PBEsol run on Nb3Se2S4 in P42/n, No. 86 finished: D_calc = 5.03 g/cm3, E_compound − E_competing phases = 235 meV/atom, Fermi-level density of states = 0.50 per eV per atom
r²SCAN run on ScAl4N5 in P63mc, No. 186 finished: rigidity modulus = 117 GPa, E = 293 GPa
r2SCAN+rVV10 run on SnGe2Si2 in I-4, No. 82 finished: incompressibility = 75 GPa
r²SCAN run on K8Na7RuC16 in Pm, No. 6 finished: E_f = 0.20 eV per atom
r²SCAN run on Sc3Mn4Fe14In4Sn14 in Amm2, No. 38 finished: rigidity modulus = 65 GPa, E = 160 GPa
r²SCAN run on GeSi7C8 in P3m1, No. 156, neutral silicon vacancy, Si-rich finished: formation energy E_f = 7.58 eV
r²SCAN run on La2SiC in I-42d, No. 122 finished: atomic volume = 23.8 Å^3/atom
r2SCAN+rVV10 run on Cs3Sc8Hf4O8N8 in R32, No. 155, (0001)-oriented surface finished: surface energy σ = 0.20 J/m²
r²SCAN run on NiGaSi in F-43m, (210) surface, no spin finished: surface energy σ = 1.56 J/m²
r²SCAN run on Li7BiSe2 in P63/mmc finished: D_calc = 3.55 g/cm3, E_compound − E_competing phases = 43 meV/atom, E_coh per atom = 2.91 eV per atom
r²SCAN run on Co10GaB3 in Fm-3m, No. 225 finished: D_calc = 8.27 g/cm3, E_compound − E_competing phases = 64 meV/atom, E_coh per atom = 4.99 eV per atom, Fermi-level density of states = 0.92 per eV per atom
r²SCAN run on Ti2WO7 in C2/m, No. 12 finished: D_calc = 5.13 g/cm3, E_coh per atom = 6.57 eV per atom